ωB97X-D3(BJ) gives the product complex of the gas-phase ligand exchange Rh(CH2CHCH2)3 + Si2H6 → RhH(CH2CHCH2)2 + CH2CHCH2SiH2SiH3 (singlet) a Rh-C distance (bond that the reaction breaks) of 2.25 Å, a Rh-C Mayer bond order (bond that the reaction breaks) of 0.99, a Si-H distance (bond that the reaction breaks) of 2.55 Å, a Si-H Mayer bond order (bond that the reaction breaks) of 0.03, a Rh-H distance (bond that the reaction forms) of 1.57 Å and a Rh-H Mayer bond order (bond that the reaction forms) of 0.71.